DFT results

Cu5Hg2BeGe2Te10 (#121) / r²SCAN / G 21 GPa / Young's modulus E 56 GPa
orthorhombic dicobalt silicide / r²SCAN / G 117 GPa / Young's modulus E 302 GPa; vs observed: Young's modulus 150 GPa
Cs3Sc6S10 (#6) / r2SCAN+rVV10 / G 25 GPa / Young's modulus E 62 GPa
TaV3O10 (#75) / r²SCAN / G 45 GPa / Young's modulus E 101 GPa
Sr4Cu(AsO4)3 (#122) / r²SCAN / G 37 GPa / Young's modulus E 93 GPa
CdZnGaAlSbAsS2 (#4) / r²SCAN / G 31 GPa / Young's modulus E 80 GPa
Na3V(SO4)3 (#148) / r²SCAN / G 22 GPa / Young's modulus E 55 GPa
NbVO4 (#65) / r²SCAN / G 99 GPa / Young's modulus E 259 GPa
TaNiPt2 (#59) / r²SCAN / G 100 GPa / Young's modulus E 266 GPa
La2AsP (#166) / r2SCAN+rVV10 / G 47 GPa / Young's modulus E 116 GPa
La3CuSnSe7 (#173) / r2SCAN+rVV10 / G 27 GPa / Young's modulus E 70 GPa
Y9Hf10N20 (P-3m1) / r²SCAN / G 127 GPa / Young's modulus E 316 GPa
Ba2YCu3O6 (#123) / r²SCAN / G 46 GPa / Young's modulus E 119 GPa
Sr2CuAsTe (P63/mmc) / r²SCAN / G 34 GPa / Young's modulus E 83 GPa
Cr3Se5 (#10) / r²SCAN / G 36 GPa / Young's modulus E 89 GPa
InGaS2 (#36) / r2SCAN+rVV10 / G 19 GPa / Young's modulus E 49 GPa
Ti2BO (#141) / r²SCAN / G 160 GPa / Young's modulus E 387 GPa
BeGe2O5 (#58) / r²SCAN / G 102 GPa / Young's modulus E 256 GPa
Ca12HgO13 (#87) / r²SCAN / G 74 GPa / Young's modulus E 183 GPa
RuSi2 (#12) / r²SCAN / G 129 GPa / Young's modulus E 317 GPa
Mg2Sn2AsP3 (#5) / r2SCAN+rVV10 / G 28 GPa / Young's modulus E 73 GPa
ZnSiTeO6 (#102) / r²SCAN / G 121 GPa / Young's modulus E 309 GPa
Y3AsS3 (Pm-3m) / r²SCAN / G 52 GPa / Young's modulus E 128 GPa
Ti4TaWRe2Cd2 (#99) / r2SCAN+rVV10 / G 62 GPa / Young's modulus E 163 GPa